GGA-PBEsol predicts that GaInZnTe4 (I-4) has a density of 5.808 g/cm³, a mean distance to the nearest neighbour of 2.667 Å, a lattice constant a of 5.980 Å, a lattice constant c of 12.16 Å, a mean distance from In to its 4 nearest neighbours of 2.805 Å and a mean distance from Ga to its 4 nearest neighbours of 2.641 Å.